| formula | system | functional | remark | decadic logarithm of the uptake rate ratio r(Cu(111))/r(SiOCH) at 150 °C | decadic logarithm of the uptake rate ratio r(Cu(111))/r(SiOCH) at 250 °C | decadic logarithm of the uptake rate ratio r(Cu(111))/r(SiOCH) at 350 °C |
|---|---|---|---|---|---|---|
| uncovered Cu(111) compared with a SiOCH surrogate, methylated amorphous SiO₂ carrying 2.8 Si-bound CH₃ and 1.4 OH per nm² | initial uptake of RuO4 after the inhibitor acetic acid (100 Pa; a layer with a one-molecule gap in each cell wherever it stays, which leaves SiOCH with none), precursor at 10 Pa | transition-state theory on r2SCAN+rVV10 (no better than guessing on published processes) | this method missed its lab check on sticking probabilities; first steps on ideal surfaces, not a film's selectivity; one patch of a glass that a learned potential made; the slab may have a lower form; this approach missed its lab check on selectivity; uptake on Cu(111) is rough; uptake on SiOCH may be too low | 13.2 | 11.5 | 10.2 |